Simulation summary

## amorphous HfO2 on amorphous InGaZn4O7, O atom (bonded to 1 Zn at 1.97 Å and 2 Hf at 2.00 to 2.18 Å; 3.5 Å from the defect's centre; 1.2 Å into the amorphous HfO2 from the interface) at an O vacancy (charge 0; 2.0 Å into the amorphous InGaZn4O7 from the interface) in a stack
HSE06 ΔSCF results
remark: atoms' shifts narrowly missed their lab check; one small model of the interface; includes a wider rearrangement of the stack; atoms move off their sites
core-level O 1s binding-energy shift (relative to the same atom without the defect): 0.81 eV

## amorphous 3:2:1 indium-gallium-zinc oxide, O atom (neighbours Ga at 1.89 Å (which has 4 O), In at 2.06 Å (5 O), In at 2.16 Å (6 O)), defect-free, quenched sample 8
LAK ΔSCF on r2SCAN geometries results
remark: not checked against measurements; a learned potential made the glass
core-level O 1s binding-energy shift (relative to its element's mean in the defect-free film): 0.25 eV

## ZrHfO4 in Pc, pair made of yttrium at the zirconium position and yttrium at the hafnium position, polar orthorhombic phase, Hf and Zr in alternate (001) planes, charge 0, atom: O with 1 Hf at 2.01 Å, 1 Zr at 2.19 Å and 2 Y at 2.19 to 2.29 Å, 2.2 Å from the defect
PBEsol ΔSCF on r2SCAN geometries results
remark: such values missed their lab check
core-level O 1s binding-energy shift (relative to the same site in the perfect crystal): -0.21 eV
core-level O 1s binding-energy shift (relative to the mean over O's sites in the perfect crystal): 0.02 eV

## amorphous Al2O3 on amorphous SiO2, O atom (bonded to 1 H at 1.00 Å and 2 Al at 1.85 to 1.92 Å; bonded to the added H; 2.6 Å into the amorphous Al2O3 from the interface) at an O vacancy with added 2 H (charge +2; 1.8 Å into the amorphous Al2O3 from the interface) in a stack
PBEsol ΔSCF on HSE06 geometries results
remark: atoms' shifts narrowly missed their lab check; one small model of the interface; includes a wider rearrangement of the stack
core-level O 1s binding-energy shift (relative to the mean line inside the amorphous Al2O3 without the defect): 2.02 eV
initial-state part of the O 1s shift (relative to the mean line inside the amorphous Al2O3 without the defect): 1.88 eV
final-state (screening) part of the O 1s shift (relative to the mean line inside the amorphous Al2O3 without the defect): 0.14 eV

## amorphous indium-zinc oxide (1:2 In:Zn), O atom (neighbours Zn at 1.99 Å (which has 3 O), Zn at 2.01 Å (4 O), In at 2.14 Å (5 O), In at 2.19 Å (6 O); 3.48 Å from the defect) at an O vacancy (charge +2; the missing O was bonded to 2 In and 1 Zn; nearest metals In at 2.1 Å, Zn at 2.2 Å, In at 2.3 Å, Zn at 2.6 Å and Zn at 3.2 Å)
r2SCAN ΔSCF results
remark: not checked against measurements; a learned potential made the glass; without the cell's charged background, about 0.2 eV higher per unit of positive charge
core-level O 1s binding-energy shift (relative to its element's mean in the defect-free film): 0.36 eV

## monoclinic HfO2 in P21/c, pair made of a hydrogen interstitial and scandium at the hafnium position, charge 0, atom: O with 1 H at 0.99 Å, 2 Hf at 2.16 to 2.24 Å and 1 Sc at 2.19 Å, 1.0 Å from the defect
r2SCAN ΔSCF results
remark: such values missed their lab check
core-level O 1s binding-energy shift (relative to the same site in the perfect crystal): 1.91 eV
core-level O 1s binding-energy shift (relative to the mean over O's sites in the perfect crystal): 1.67 eV
initial-state part of the O 1s shift (relative to the same site in the perfect crystal): 1.26 eV
final-state (screening) part of the O 1s shift (relative to the same site in the perfect crystal): 0.65 eV

## amorphous Ga-Zn oxide (Ga:Zn = 1:1), O atom (neighbours Ga at 1.83 Å (which has 4 O), Zn at 1.92 Å (4 O), Zn at 2.00 Å (3 O); 3.23 Å from the defect) at an O vacancy (charge 0; the missing O was bonded to 4 Zn; nearest metals Zn at 1.8 Å, Zn at 1.8 Å, Zn at 1.9 Å, Zn at 3.0 Å and Ga at 3.3 Å)
LAK ΔSCF on r2SCAN geometries results
remark: not checked against measurements; a learned potential made the glass
core-level O 1s binding-energy shift (relative to its element's mean in the defect-free film): -0.72 eV

## amorphous 3:1:2 indium-gallium-zinc oxide, O atom (of those within 4 Å) whose 1s level changes most at an O vacancy (charge +2)
HSE06 ΔSCF on r2SCAN geometries results
remark: not checked against measurements; a learned potential made the glass; without the cell's charged background, about 0.2 eV higher per unit of positive charge; some sites aren't minima in HSE06; some sites include a lasting rearrangement of the glass
core-level O 1s binding-energy shift (relative to its element's mean in the defect-free film, mean over 29 sites): 0.44 eV
core-level O 1s binding-energy shift (relative to its element's mean in the defect-free film, lowest of 29 sites): -0.46 eV
core-level O 1s binding-energy shift (relative to its element's mean in the defect-free film, highest of 29 sites): 1.27 eV
core-level O 1s binding-energy shift (relative to its element's mean in the defect-free film, mean over the 6 sites where it's bonded to 2 In, 1 Ga and 1 Zn): 0.60 eV
core-level O 1s binding-energy shift (relative to its element's mean in the defect-free film, mean over the 5 sites where it's bonded to 2 In and 2 Zn): 0.52 eV

## Ga2O3 (amorphous), O atom (of a hydroxyl; neighbours Ga at 1.91 Å (which has 3 O), Ga at 2.00 Å (5 O); H at 0.963 Å; 0.96 Å from the defect) at interstitial H (charge -1; as a hydroxyl; nearest metals Ga at 2.5 Å, Ga at 2.6 Å, Ga at 3.1 Å, Ga at 3.1 Å and Ga at 3.2 Å)
LAK ΔSCF on r2SCAN geometries results
remark: a learned potential made the glass; metals trap two of the electrons; includes a lasting rearrangement of the glass; without the cell's charged background, about 0.2 eV higher per unit of positive charge
core-level O 1s binding-energy shift (relative to its element's mean in the defect-free film): 0.47 eV

## o-Hf0.5Zr0.5O2(100) on a-SiO2, O atom (bonded to 2 Si at 1.69 to 1.70 Å, 1 Hf at 2.52 Å and 1 Zr at 2.79 Å; 2.8 Å from the defect's centre; 0.4 Å into the amorphous SiO2 from the interface) at an O vacancy with added Cl (charge +1; 0.1 Å into the amorphous SiO2 from the interface) in a stack
r2SCAN ΔSCF on HSE06 geometries results
remark: atoms' shifts narrowly missed their lab check; one small model of the interface; the alloy is an ordered stand-in; includes this model's interface dipole
core-level O 1s binding-energy shift (relative to the mean line inside the orthorhombic Hf0.5Zr0.5O2 without the defect): 2.42 eV

## amorphous 4:1:1 indium-gallium-zinc oxide, O atom (of those within 4 Å) whose 1s level changes most at interstitial H (charge -1)
LAK ΔSCF on r2SCAN geometries results
remark: not checked against measurements; a learned potential made the glass; without the cell's charged background, about 0.2 eV higher per unit of positive charge; some sites aren't minima in HSE06; some sites include a lasting rearrangement of the glass; most sites probably have a lower form
core-level O 1s binding-energy shift (relative to its element's mean in the defect-free film, mean over 28 sites): -0.31 eV
core-level O 1s binding-energy shift (relative to its element's mean in the defect-free film, lowest of 28 sites): -1.07 eV
core-level O 1s binding-energy shift (relative to its element's mean in the defect-free film, highest of 28 sites): 0.74 eV
core-level O 1s binding-energy shift (relative to its element's mean in the defect-free film, mean over the 3 sites where it's bonded to 2 In and 1 Ga): -0.08 eV
core-level O 1s binding-energy shift (relative to its element's mean in the defect-free film, mean over the 3 sites where it's bonded to 2 In, 1 Ga and 1 Zn): -0.28 eV
core-level O 1s binding-energy shift (relative to its element's mean in the defect-free film, mean over the 4 sites where it's bonded to 2 In and 1 Zn): -0.75 eV

## 4H-SiC, pair made of an oxygen interstitial and titanium at the silicon position, 4H polytype, charge -2, on the Si site with 4 C at 1.88 to 1.89 Å, atom: O with 3 Si at 1.77 to 1.80 Å, 1 Ti at 1.90 Å and 3 C at 2.29 to 2.31 Å, part of the defect
r2SCAN ΔSCF results
remark: such values missed their lab check
core-level O 1s binding-energy shift (relative to O on C's site at charge +2): -4.65 eV
initial-state part of the O 1s shift (relative to O on C's site at charge +2): -5.27 eV
final-state (screening) part of the O 1s shift (relative to O on C's site at charge +2): 0.62 eV

## (101) surface of α-cristobalite SiO2 with a single-silanol density of 4.9 nm⁻², O atom (in a molecule with no bond to the surface; bonded to C and Pd; one of 4 alike) of intact adsorbed Pd(acac)2, coverage 0.61 per nm²
HSE06 ΔSCF on r2SCAN+rVV10 geometries results
remark: not checked against measurements
core-level O 1s binding-energy shift (relative to O bonded to C and Pd in gaseous Pd(acac)2): 0.76 eV

## amorphous indium-gallium oxide (2:1 In:Ga), O atom (of a hydroxyl; neighbours Ga at 2.09 Å (which has 6 O), In at 2.14 Å (4 O), In at 2.26 Å (6 O); H at 0.990 Å; 0.99 Å from the defect) at two interstitial H from a split H2 (charge 0; as one H on metal and a hydroxyl; the metals nearest to either H are In at 1.8 Å, Ga at 2.6 Å, In at 2.7 Å, In at 2.7 Å and In at 2.8 Å)
LAK ΔSCF on r2SCAN geometries results
remark: a learned potential made the glass
core-level O 1s binding-energy shift (relative to its element's mean in the defect-free film): 1.85 eV

## amorphous indium-zinc oxide (1:5 In:Zn), O atom (neighbours Zn at 2.07 Å (which has 4 O), In at 2.11 Å (4 O), In at 2.12 Å (4 O), Zn at 2.23 Å (4 O); 2.32 Å from the defect) at an O vacancy (charge +2; the missing O was bonded to 3 In and 1 Zn; nearest metals In at 2.3 Å, In at 2.4 Å, In at 2.7 Å, Zn at 2.8 Å and Zn at 3.2 Å)
HSE06 ΔSCF on r2SCAN geometries results
remark: not checked against measurements; a learned potential made the glass; without the cell's charged background, about 0.2 eV higher per unit of positive charge
core-level O 1s binding-energy shift (relative to its element's mean in the defect-free film): 0.72 eV

## SiO2 on (1-100)-oriented SiC (4H polytype), O atom (bonded to 2 Si at 1.63 to 1.65 Å with an angle of 123°; 3.4 Å from the defect's centre; 0.3 Å into the amorphous SiO2 from the interface) at interstitial H (charge 0; spin moment 1 μB; 0.1 Å into the 4H-SiC from the interface) in a stack
r2SCAN ΔSCF on HSE06 geometries results
remark: atoms' shifts narrowly missed their lab check; one small model of the interface; the mean of any spin-split line
core-level O 1s binding-energy shift (relative to the same atom without the defect): -0.01 eV

## amorphous gallium-zinc oxide (1:2 Ga:Zn), O atom (neighbours Zn at 1.93 Å (which has 4 O), Zn at 1.98 Å (4 O), Zn at 2.05 Å (5 O), Zn at 2.15 Å (4 O); 2.5 Å from the defect) at interstitial H (charge -1; as H on metal; nearest metals Zn at 1.6 Å, Zn at 1.7 Å, Zn at 2.0 Å, Zn at 2.7 Å and Zn at 3.4 Å)
HSE06 ΔSCF on r2SCAN geometries results
remark: not checked against measurements; a learned potential made the glass; usually not the lowest form at this charge; without the cell's charged background, about 0.2 eV higher per unit of positive charge
core-level O 1s binding-energy shift (relative to its element's mean in the defect-free film): -1.29 eV

## single-layer WS2 with an amorphous HfO2 overlayer, O atom (bonded to 3 Hf at 2.02 to 2.07 Å; 5.0 Å from the defect's centre; 4.8 Å into the amorphous HfO2 from the other interface) at an O vacancy (charge 0; 4.2 Å into the amorphous HfO2 from the interface) in a stack
PBEsol ΔSCF on HSE06+D3(BJ) geometries results
remark: atoms' shifts narrowly missed their lab check; one small model of the interface
core-level O 1s binding-energy shift (relative to the same atom without the defect): 0.02 eV
initial-state part of the O 1s shift (relative to the same atom without the defect): 0.02 eV
final-state (screening) part of the O 1s shift (relative to the same atom without the defect): 0.00 eV

## amorphous Al2O3 on an amorphous InGaZn4O7 substrate, O atom (bonded to 2 Zn at 1.97 to 2.09 Å and 1 In at 2.18 Å; 3.8 Å from the defect's centre; 6.9 Å into the amorphous InGaZn4O7 from the interface) at N on O's site with added H (charge 0; 6.8 Å into the amorphous InGaZn4O7 from the interface) in a stack
PBEsol ΔSCF on HSE06 geometries results
remark: atoms' shifts narrowly missed their lab check; one small model of the interface; includes a wider rearrangement of the stack
core-level O 1s binding-energy shift (relative to the mean line inside the amorphous InGaZn4O7 without the defect): -0.60 eV
initial-state part of the O 1s shift (relative to the mean line inside the amorphous InGaZn4O7 without the defect): -0.44 eV
final-state (screening) part of the O 1s shift (relative to the mean line inside the amorphous InGaZn4O7 without the defect): -0.16 eV

## amorphous In-Zn oxide (In:Zn = 1:1), O atom (of a hydroxyl; neighbours Zn at 2.07 Å (which has 4 O), Zn at 2.07 Å (4 O), Zn at 2.07 Å (4 O); H at 0.987 Å; 0.99 Å from the defect) at interstitial H (charge +1; as a hydroxyl; nearest metals Zn at 2.3 Å, Zn at 2.3 Å, Zn at 2.6 Å, Zn at 2.9 Å and In at 3.0 Å)
HSE06 ΔSCF on r2SCAN geometries results
remark: a learned potential made the glass; without the cell's charged background, about 0.2 eV higher per unit of positive charge
core-level O 1s binding-energy shift (relative to its element's mean in the defect-free film): 1.53 eV

## amorphous SiO2 on monolayer MoS2, O atom (bonded to 2 Si at 1.62 Å with an angle of 129°; 5.3 Å from the defect's centre; 6.3 Å into the amorphous SiO2 from the interface) at an O vacancy (charge 0; 2.7 Å into the amorphous SiO2 from the interface) in a stack
r2SCAN ΔSCF on HSE06+D3(BJ) geometries results
remark: atoms' shifts narrowly missed their lab check; one small model of the interface
core-level O 1s binding-energy shift (relative to the mean line inside the amorphous SiO2 without the defect): -0.15 eV

## amorphous 2:1:1 indium-gallium-zinc oxide, O atom (of those within 4 Å) whose 1s level changes most at an O vacancy (charge +2)
LAK ΔSCF on r2SCAN geometries results
remark: not checked against measurements; a learned potential made the glass; without the cell's charged background, about 0.2 eV higher per unit of positive charge; some sites aren't minima in HSE06; some sites include a lasting rearrangement of the glass
core-level O 1s binding-energy shift (relative to its element's mean in the defect-free film, mean over the 3 sites where it's bonded to 3 In and 1 Ga): 0.46 eV
core-level O 1s binding-energy shift (relative to its element's mean in the defect-free film, mean over the 6 sites where it's bonded to 1 In, 1 Ga and 1 Zn): 0.33 eV

## amorphous gallium-zinc oxide (5:1 Ga:Zn), O atom (neighbours Ga at 1.81 Å (which has 4 O), Ga at 1.82 Å (4 O), Zn at 2.07 Å (4 O); 3.41 Å from the defect) at an O vacancy (charge 0; the missing O was bonded to 2 Ga and 1 Zn; nearest metals Ga at 1.2 Å, Ga at 1.6 Å, Zn at 2.5 Å, Ga at 3.1 Å and Ga at 3.3 Å)
r2SCAN ΔSCF results
remark: not checked against measurements; a learned potential made the glass
core-level O 1s binding-energy shift (relative to its element's mean in the defect-free film): -0.35 eV

## SiO2 on Si(001), O atom (bonded to 2 Si at 1.61 to 1.63 Å with an angle of 147°; 3.1 Å from the defect's centre; 1.0 Å into the Si from the interface) at a Si dangling bond (backed by three Si, a model of the Pb1 centre) with B in place of the Si (charge 0; 1.1 Å into the Si from the interface) in a stack
PBEsol ΔSCF on HSE06 geometries results
remark: atoms' shifts narrowly missed their lab check; one small model of the interface; includes this model's interface dipole
core-level O 1s binding-energy shift (relative to the mean line inside the amorphous SiO2 without the defect): -1.62 eV
initial-state part of the O 1s shift (relative to the mean line inside the amorphous SiO2 without the defect): -0.27 eV
final-state (screening) part of the O 1s shift (relative to the mean line inside the amorphous SiO2 without the defect): -1.35 eV